Calculated properties

Calculations on C(O) in monoclinic HfO2 (3-fold Hf-coordinated O site, mean distance 2.08 Å, total magnetic moment 0 μB for q = +4 and 1 μB for q = +3, metastable configuration for q = +4) with HSE06 (remark: it has rearranged away from the named sites; the host also self-traps holes; such energies were too low in their lab check) yield a vertical emission energy if radiative (hole capture at charge +3) of 1.04 eV and a vertical photoionization energy (hole release from charge +4) of 3.76 eV.